{"formula": "Eu2Ir6Rh6P7", "sg": "P-3", "xc": "PBE+U", "largest local magnetic moment (spin contribution) [μB]": 6.670}